{"formula": "Ni3Si", "sg": "Pm-3m", "case": "In migration by the vacancy mechanism, starting from In on Ni's site and a vacancy of Ni, whose lowest pair has In moved to Si's site", "xc": "RPBE on r2SCAN geometries", "remark": "not checked against measurements; an upper bound; activation energies built on it missed their lab check", "migration energy for three-dimensional diffusion [eV]": 1.16, "highest saddle-point energy for solute jumps, relative to the most stable solute–vacancy pair [eV]": 0.36}
{"formula": "a Si vacancy near the interface of Hf0.5Zr0.5O2/SiO2 on Si(001)", "case": "1.7 Å into the Si from interface 1, the upper (001) face of Si against SiO2, at a site bonded to 4 Si, Fermi level at the VBM of Si, against Si", "xc": "HISS", "remark": "one site in one model; the defect moves or rebonds away from this site; not checked against measurements", "defect formation energy E_f for q = +2 [eV]": 3.21}
{"formula": "intermetallic CuAl2", "sg": "No. 140", "case": "Re_Cu defect, Δμi ≤ 0 and vacancy E_f ≥ 0 as the only bounds on the rich limits, no limits from other compounds", "xc": "r2SCAN", "remark": "not checked against measurements", "dissolution energy of Re from bulk Re (Cu-rich) [eV]": 0.55, "dissolution energy of Re from bulk Re (Al-rich) [eV]": 0.07}
{"formula": "clean InP(110)", "case": "reaction As(CH3)3(g) → As(CH3)2* + CH3* (dissociative adsorption; As(CH3)2 goes to the P atom and CH3 to the In atom) at two bonded surface atoms (bare In and bare P), 1.47 nm² cell", "xc": "r2SCAN+rVV10", "remark": "not checked against measurements", "E(pre-reaction complex) − E(surface) − E(gas-phase reactant) [eV]": -1.17, "reaction energy ΔEr with respect to the isolated reactants [eV]": -1.06}
{"formula": "bare Pd(111)", "case": "ordered monolayer of the carboxylic acid C11H5F17O2 (R-COOH → RCOO* + ½ H2, R = 1H,1H,2H,2H-perfluorodecyl), 3.81 molecules per nm², 1 per cell", "xc": "rev-vdW-DF2", "remark": "this kind of calculation missed its lab check; r2SCAN+rVV10's magnetism here may be an artefact; such changes were mostly too negative", "change in work function after coating (Δφ) [eV]": 0.80}
{"formula": "gas-phase protolysis Ta((CH3)3CN)(N(CH3)2)3 + N2H4 → Ta((CH3)3CN)(N(CH3)2)2(NH2NH) + HN(CH3)2", "xc": "transition-state theory with Eckart tunneling on PBE0-D3(BJ)//ωB97X-D3(BJ)", "remark": "the same calculation in ωB97M-V missed its lab check on rates", "log₁₀[k∞(100 °C)/(cm³ molec⁻¹ s⁻¹)]": -16.3, "log₁₀[k∞(200 °C)/(cm³ molec⁻¹ s⁻¹)]": -16.1, "log₁₀[k∞(300 °C)/(cm³ molec⁻¹ s⁻¹)]": -15.9, "log₁₀[k∞(400 °C)/(cm³ molec⁻¹ s⁻¹)]": -15.8}
{"formula": "OH-terminated α-cristobalite SiO2(101) with 4.9 single Si-OH groups per nm²", "case": "band of the Si-O stretch of OH bonded to Hf and Si (one mode per cell) at the reacting site before the step O-Hf(OMe)3* + H2O → O-Hf(OH)(OMe)2* + MeOH (earlier: Hf(OMe)4 monomer binds at O-H and loses OMe as MeOH), A_cell = 1.6 nm²", "xc": "PBEsol", "remark": "not checked against measurements", "IR intensity per cell with the field normal to the surface [km/mol]": 67}
{"formula": "cobalt adatom on ruthenium (10-10)", "xc": "RPBE", "remark": "the same calculation in r2SCAN+rVV10 missed its lab check on barriers; the slab's magnetism may be an artefact", "Ed (hopping, easiest direction) [eV]": 0.368, "hopping barrier in the direction with the second-lowest diffusion barrier [eV]": 0.866}